DFT results

Crystal, Space group, System, Method, Result
HfTlAlBi2, "P-4m2, #115", "(100)-plane biaxial strain: -2.4%, cell clamped out of plane", PBEsol, electronic density of states near the Fermi level (within about 0.2 eV) 0.670 states/eV per atom; strain energy 9.883 meV/atom; mean in-plane stress (negative in compression) -2.273 GPa
CdMgAuSn, "F-43m, #216", -, revPBE, electronic density of states near the Fermi level (within about 0.2 eV) 0.491 states/eV per atom; average vF 10.32 10⁵ m/s
CoSi, Fm-3m, -, PBEsol, electronic density of states near the Fermi level (within about 0.2 eV) 0.719 states/eV per atom; ΔE relative to P213 760.6 meV/atom
HfNiSi2, "Pmma, #51", in the HfPtSi2 lattice, PBE, electronic density of states near the Fermi level (within about 0.2 eV) 0.450 states/eV per atom
WAl3, "I4/mmm, #139", -, LDA, electronic density of states near the Fermi level (within about 0.2 eV) 0.676 states/eV per atom; average vF 3.716 10⁵ m/s
Zr2NbN3, "P-3m1, #164", -, LDA, electronic density of states near the Fermi level (within about 0.2 eV) 0.366 states/eV per atom
Co2PtCuAl2, P-4m2, -, PBEsol, electronic density of states near the Fermi level (within about 0.2 eV) 1.229 states/eV per atom; spin polarisation in the vicinity of the Fermi level -65.37 %; largest local spin magnetic moment μ_spin 1.417 μ_B
VTiCN, "R3m, #160", "under uniaxial strain of +2% in the [1-100] direction, other dimensions fixed", PBEsol, electronic density of states near the Fermi level (within about 0.2 eV) 0.429 states/eV per atom; average vF 4.270 10⁵ m/s; strain energy 6.277 meV/atom; applied uniaxial stress (σ > 0 for tension) 10.92 GPa
SnSi6C3, Cm, -, GFN1-xTB (tight binding), electronic density of states near the Fermi level (within about 0.2 eV) 0.245 states/eV per atom
LiIrAu, "Imma, #74", -, PBEsol, electronic density of states near the Fermi level (within about 0.2 eV) 0.415 states/eV per atom
Ti2N, "P-3m1, #164", in the Ti2O lattice, MS2, electronic density of states near the Fermi level (within about 0.2 eV) 0.954 states/eV per atom; average vF 2.298 10⁵ m/s
Ag2CuSn, "Pmn2_1, #31", "(001)-plane biaxial strain: -1.5%, cell clamped out of plane", PBEsol, electronic density of states near the Fermi level (within about 0.2 eV) 0.259 states/eV per atom; strain energy 6.010 meV/atom; mean in-plane stress (negative in compression) -3.979 GPa